Computed values

[PBEsol] TlAlAs2 in P4/mmm, at 3 GPa: theoretical bandgap energy = 0.0 eV
[PW91] InGaNAs in R3m: average DOS within approximately ±0.2 eV of the Fermi level = 0.106 states/eV per atom
[rigid-ion Morse (force field)] Mg4Zn3O7 in C2/m, 52% unlike-species pairs, C2/m ordering: wavenumber of the lowest-lying optical phonon at the Brillouin zone centre (negative if imaginary) = 135.7 cm-1
[rev-vdW-DF2] TiPtS2Se2 in P-3m1, +1% biaxial strain in the (0001) plane: theoretical bandgap energy = 0.0 eV
[r²SCAN] HfMoN2 in P4/mmm: average DOS within approximately ±0.2 eV of the Fermi level = 0.584 states/eV per atom, average v_F = 5.054 10⁵ m/s
[PBE] TiTaN2 in I41/amd (remark: without LO-TO splitting): maximum zone-center phonon frequency (no LO-TO splitting) = 569 cm-1
[PBEsol] PdAuSn8 in C222, -0.8% biaxial strain in the (010) plane: average DOS within approximately ±0.2 eV of the Fermi level = 0.383 states/eV per atom, mean in-plane stress (negative in compression) = -0.838 GPa
[PET-MAD-S 1.6 (machine-learned potential)] InAlO3 in R32, ε_biax = +1% in the (10-10) plane: strain energy E_s = 2.383 meV atom⁻¹, mean in-plane stress (negative in compression) = 3.487 GPa